At the optB88-vdW//r²SCAN+rVV10 level, the reaction [C5H14NSi]* + HfCp2Me2 → Me* + [C5H14NSi]Hf(C5H5)2Me* (HfCp2Me2 = bis(cyclopentadienyl)dimethylhafnium) at a full inhibitor layer of (dimethylamino)trimethylsilane (bound by SiMe3(NMe2) → SiC5H14N* + ½ H2; 1.9 per nm²), less one molecule per cell, on bare Ru(0001) (1.57 nm² cell) (remark: not checked against measurements; from a constrained structure, not a true saddle) shows a transition-state energy relative to the separated reactants of 1.11 eV and a surface reaction barrier starting from the adsorbed state of 2.13 eV. At the r²SCAN+rVV10 level, the reaction RuCpEt(CO)2 → Ru(C5H5)Et(CO)* + CO* (RuCpEt(CO)2 = dicarbonyl(cyclopentadienyl)(ethyl)ruthenium) at a full inhibitor layer of aniline (bound by aniline → C6H6N* + ½ H2; 5.4 per nm²) on clean Cu(111) surface (1.48 nm² periodic slab model) (remark: not checked against measurements; a structure isn't fully relaxed; a surface atom is drawn up, over an unknown barrier; from a constrained structure, not a true saddle; its electronic state is in doubt) shows a transition-state energy relative to the separated reactants of 2.62 eV, a surface reaction barrier starting from the adsorbed state of 3.10 eV and an inhibitor-induced shift in transition-state energy (inhibited minus uninhibited surface, each at its best site) of 3.34 eV. According to HSE06-D3(BJ)//r²SCAN+rVV10, the reaction O-H* + Hf(OtBu)4 → O-Hf(OtBu)3* + tBuOH (Hf(OtBu)4 = tetrakis(tert-butoxo)hafnium) at a full inhibitor layer of (dimethylamino)trimethylsilane (bound by SiMe3(NMe2) + H* → SiC3H9* + C2H7N; 2.5 per nm²) on OH-terminated amorphous HfO2 (6.7 OH nm⁻²) (1.19 nm² periodic slab model) (remark: not checked against measurements; a surface atom is drawn up, over an unknown barrier; an unconfirmed saddle; one patch of a glass that a learned potential made; the top may be a constrained point on the way into the layer) has a transition-state energy relative to the separated reactants of 0.54 eV. At the r²SCAN+rVV10 level, the reaction Hf(NMe2)4 → C8H23HfN4* + H* (by C-H scission; Hf(NMe2)4 = tetrakis(dimethylamido)hafnium) at a full inhibitor layer of butanethiol (bound by BuSH → C4H9S* + ½ H2; 6.1 per nm²), less one molecule per cell, on clean W(110) surface (1.48 nm² periodic slab model) (remark: not checked against measurements; a higher saddle may lie on the way; an unconfirmed saddle; the reference layer relaxed to a lower form) shows a transition-state energy relative to the separated reactants of 2.22 eV, a surface reaction barrier starting from the adsorbed state of 2.88 eV and an inhibitor-induced shift in transition-state energy (inhibited minus uninhibited surface, each at its best site) of 5.84 eV. According to optB88-vdW//r²SCAN+rVV10, the reaction C4H10O3P* + H2O → BuPO3H2 + OH* at a full inhibitor layer of butylphosphonic acid (bound by BuPO3H2 → PC4H10O3* + ½ H2; 5.6 per nm²) on clean TiN(100) surface (1.78 nm² periodic slab model) (remark: r2SCAN+rVV10 missed its lab check on layers' densities and losses; a higher saddle may lie on the way) has a transition-state energy relative to the separated reactants of 1.61 eV. At the ωB97M-V//r²SCAN+rVV10 level, the reaction RuCpEt(CO)2 → Ru(C5H5)Et(CO)* + CO (RuCpEt(CO)2 = dicarbonyl(cyclopentadienyl)(ethyl)ruthenium) at a full inhibitor layer of bis(dimethylamino)dimethylsilane (bound by SiMe2(NMe2)2 + H* → SiC4H12N* + C2H7N; 2.1 per nm²), less one molecule per cell, on OH-terminated amorphous SiO2 (4.1 OH nm⁻²) (1.45 nm² periodic slab model) (remark: not checked against measurements; from a constrained structure, not a true saddle; one patch of a glass that a learned potential made; the reference layer relaxed to a lower form; the slab has a lower form) shows a transition-state energy relative to the separated reactants of 1.40 eV, a surface reaction barrier starting from the adsorbed state of 2.24 eV and an inhibitor-induced shift in transition-state energy (inhibited minus uninhibited surface, each at its best site) of 0.29 eV.